At the r2SCAN level, WTiB₂ (Amm2) shows a net spin moment of 0.00 μB/atom.
At the r2SCAN level, CuTi2S4 (Pm) shows a formation energy per atom of -1.29 eV per atom.
At the r2SCAN level, the (011) surface of Li2BaGe (Pmmn) shows a surface energy γ of 0.49 J/m^2.
At the HSE06 level, CoCsO₂ (I4̄2d) shows a net spin moment of 0.00 μB/atom.
According to r2SCAN, Ge₁₃Si₄ (Fd3̄m) (without spin polarization) has a theoretical direct band gap of 1.21 eV.
According to r2SCAN, PtCu₂Si (P2₁/m) has a formation energy per atom of -0.26 eV per atom.
According to DD-r2SCANH with spin-orbit coupling, SrO (strontium oxide) (Pm3̄m) has a DD-r²SCANH direct–fundamental gap difference Eg,dir − Eg of 0.03 eV.
According to r2SCAN, TlAsO3 (P21) has a formation energy per atom of -1.20 eV per atom.
At the r2SCAN+U level, Ti₂MnGeO₆ (P3̄) shows a formation energy per atom of -2.65 eV per atom.
At the r2SCAN level, AlSrO₂F (P3) shows a volume of 13.9 A^3/atom.
At the r2SCAN level, the Ga₅Cu₃V₁₂N₄ (31̄2̄1) surface (R3) shows a surface energy γ of 2.58 J/m^2.
According to r2SCAN, Mn₂SiO₄ (manganese orthosilicate) (Fddd) has a maximum altermagnetic spin splitting of 0.53 eV, an average AM spin splitting of 0.131 eV and an E(lowest non-altermagnetic order) − E(lowest altermagnetic order) of 11.7 meV per magnetic atom.